Computed values

Calculations on Br substituting for S (5-fold site) in Y2OS2 (P21/c) (1 in 16) with r2SCAN+D3(BJ)-ATM yield a calculated widest gap near the Fermi level of 2.824 eV and a calculated gap between filled and empty levels of 0.000 eV. With HSE, we obtain for cadmium replacing silicon (Cd_Si) in hexagonal CrSi2 (4.17% Cd) a calculated widest gap near the Fermi level of 0.293 eV, a calculated gap between filled and empty levels of 0.293 eV, a net spin moment of the cell of 2 μB and a largest spin moment on one atom of 1.584 μB. Experiment gives undoped CrSi2 (P6222) a band gap of 0.3 eV (approximate). With r²SCAN, we obtain for fluorine replacing oxygen (F_O) (site 3 of 3) in Hf1 Mg1 O6 Y2 (P21/c) (1 in 24) a calculated widest gap near the Fermi level of 4.565 eV and a calculated gap between filled and empty levels of 0.790 eV. Calculations on a neutral manganese vacancy defect (Vac_Mn) in Ca1 Mn1 Se3 Sr1 (Cmcm) (36-atom cell) with PBE0 (remark: not the ground state) yield a calculated widest gap near the Fermi level of 2.348 eV, a net spin moment of the cell of 23 μB and a largest spin moment on one atom of 4.390 μB.